Computed values

InNiO3 (R3c), Cd substituting for Ni, 1 in 8
functional: GGA-PBEsol
remark: doubtful
ΔE_sub: 0.15 eV

Ti₂Nb₃Ru₅, (100)-oriented film, about 13 Å thick ({211} on the underlying cubic axes), with Co for the outermost Ru
functional: HSE
work function: 4.03 eV

(010)-oriented Cu₂SnS₃ surface (Fdd2), 5.7 Å film
functional: r²SCAN
theoretical minimum direct band gap: 0.527 eV

(101̄0)-oriented Bi surface (P6₃/mmc), 9.3 Å film
functional: HSE
remark: doubtful: it includes the strain energy of another functional's geometry
surface energy σ: 0.20 J/m2
experimental value: Bi (phase not stated): mean surface energy 0.55 J/m² (523 K)

(100)-oriented ordered HgSe₀.₅Te₀.₅ surface (P4̄m2), 6.7 Å film
functional: HSE
theoretical bandgap: 1.22 eV

La₂Pd₂ZnSn (Pmc2₁)
functional: PET-MAD-S 1.6 (machine-learned potential)
K_0: 56 GPa

MnPt₂Se₆, substitutional P impurity at the Se site (next to 1 Mn and 2 Pt) in a sheet, 1 in 18
functional: HISS
theoretical maximum bandgap in the neighbourhood of the Fermi energy: 0.724 eV
theoretical occupied-unoccupied gap: 0.724 eV
net spin magnetisation per cell: 10 μB
highest spin magnetic moment among all atomic sites: 3.999 μB

Cu3Au-type Ni₃In, substitutional Pd impurity at the Ni site, 1 in 24
functional: HSE
remark: doubtful: the cells may be in different spin or electronic states, so their differences needn't come from the stated change
ΔE_sub: -0.70 eV

TaW₂ (I4/mmm), neutral N in an interstitial position, 27-atom cell
functional: OFR2
average DOS within approximately ±0.4 eV of the Fermi level: 0.369 states/eV per atom

ordered AlZrTe₀.₂₅Se₀.₇₅ (I4mm)
functional: r²SCAN
density ρ: 5.420 g/cm³
average nearest-neighbor distance: 2.634 Å
a-axis length: 6.388 Å
c: 12.57 Å
average distance from Te to its 9 nearest neighbors: 3.035 Å
average distance from Se to its 9 nearest neighbors: 2.998 Å

InPbClI₂ (Cmcm)
functional: rVV10
ΔH_f: -1.02 eV atom⁻¹

In₂Ga₅P₂As₅ (Imm2), neutral P antisite on the In site (next to 4 As), 28-atom cell
functional: PBE0
theoretical maximum bandgap in the neighbourhood of the Fermi energy: 1.271 eV
theoretical occupied-unoccupied gap: 1.271 eV

As₂Te₃, substitutional Cl impurity at the Te site (3-fold site) in a sheet, 8.33% Cl
functional: optPBE-vdW
remark: doubtful
work function: 4.62 eV

GaSF, substitutional Cd impurity at the Ga site in a sheet, 1 in 12
functional: GGA-PBEsol
remark: doubtful
work function: 8.22 eV

MgBe₅NiO₈ (Immm)
functional: GGA-PBEsol
ΔH_f: -2.04 eV atom⁻¹

Zr₂Ni₄ZnAl (P3̄m1)
functional: GGA-PBEsol
theoretical bandgap: 0.00 eV

(101̄0)-oriented BaPd₂Au surface (R3̄m), 4.0 Å film
functional: optB88-vdW
work function: 3.57 eV

InAs, substitutional B impurity at the In site, 1 in 16
functional: PET-OMat-S (machine-learned potential)
ΔE_sub: 1.76 eV

ZrPd₃ (I4/mmm)
functional: SOGGA
average DOS within approximately ±0.2 eV of the Fermi level: 0.391 states/eV per atom
Fermi velocity averaged over the Fermi surface: 4.641 10⁵ m/s
VRH shear modulus G: 83.04 GPa
aggregate Young's modulus Y (VRH): 218.5 GPa
elastic tensor component C11: 263.1 GPa
elastic tensor component C12: 164.3 GPa

ordered Hf₀.₅Ti₀.₅Se₂ (P3̄m1), substitutional Sc impurity at the Hf site, 1 in 6
functional: r²SCAN+D3(BJ)
a-axis length: 3.652 Å
c: 24.22 Å
mean distance between the dopant and its 6 nearest neighbours: 2.662 Å
per-atom volume change ΔV/V_0: -1.027 %

MgZrAu₆ (C2/m)
functional: HISS
average DOS within approximately ±0.4 eV of the Fermi level: 0.274 states/eV per atom

SnPb₅S₃TeSe₂ (Cm)
functional: r²SCAN
average distance from Te to its 6 nearest neighbors: 3.185 Å
average distance from Se to its 6 nearest neighbors: 3.074 Å

(010)-oriented Hf₅Zn surface (Cmmm), 12.9 Å film
functional: HSE
work function: 3.60 eV

(100)-oriented Ir₃Rh surface (I4/mmm), 3.8 Å film
functional: BEEF-vdW
theoretical bandgap: 0.00 eV

CsTcCl₆ (R3̄m)
functional: LDA
average DOS within approximately ±0.4 eV of the Fermi level: 0.891 states/eV per atom

VPdAu (I4mm), (110) surface, 5.8 Å film
functional: GGA-PBEsol
surface energy σ: 1.88 J/m2

Hf3S3Se2Te (P3m1)
functional: r²SCAN+rVV10
remark: doubtful
average DOS within approximately ±0.4 eV of the Fermi level: 0.155 states/eV per atom

(100)-oriented Co₂Ge₃O₈ surface (C2/m), 4.8 Å film
functional: HSE
IP: 6.07 eV

Tl2O (R-3m), sheet, 4 layers
functional: rev-vdW-DF2
remark: doubtful
hole effective mass (harmonic mean over directions): 2.842 m_e

Ru9Zn7Sb8 (Fm-3m)
functional: mBEEF
remark: doubtful: it includes the strain energy of another functional's geometry
ΔH_f: -0.26 eV atom⁻¹

(110)-oriented Pd₂NiTe₂ surface (Ibam), 10.9 Å film
functional: BEEF-vdW
work function: 4.78 eV

(110)-oriented CuInSn₂ surface (P4/mmm), 6.8 Å film
functional: r²SCAN
theoretical bandgap: 0.00 eV